Calculated properties

formula, symmetry, system, functional, remark, result
α-quartz SiO2, P3221, "Au on Si's site, net spin 1 μB at charge 0 and 0 μB at charge -1", DD-r2SCAN, such values missed their lab check, "relaxation energy in charge state 0, from the equilibrium geometry of charge state -1 1.07 eV; Huang-Rhys parameter for charge state 0, from the relaxed geometry of charge state -1 35; 1D effective phonon energy ħΩ, charge 0, 0/-1 CCD 23 meV; relaxation energy in charge state -1, from the equilibrium geometry of charge state 0 1.11 eV; Huang-Rhys parameter for charge state -1, from the relaxed geometry of charge state 0 34; 1D effective phonon energy ħΩ, charge -1, 0/-1 CCD 25 meV"
amorphous InGaZnO₄, -, "In atom (bonded to 4 O; to 5 O without the defect; 2.33 Å from the defect) at an O vacancy (charge +2; the missing O was bonded to 2 In and 1 Ga; nearest metals In at 2.3 Å, In at 2.5 Å, Ga at 3.0 Å, In at 3.2 Å and Ga at 3.4 Å)", r2SCAN meta-GGA, "not checked against measurements; a learned potential made the glass; without the cell's charged background, about 0.2 eV higher per unit of positive charge; with the core hole its sign may differ", In 1s XPS binding energy shift (initial-state approximation) referenced to the mean of all In sites in the defect-free film 0.76 eV; change in the atom's initial-state In 1s binding energy on introducing the defect 0.51 eV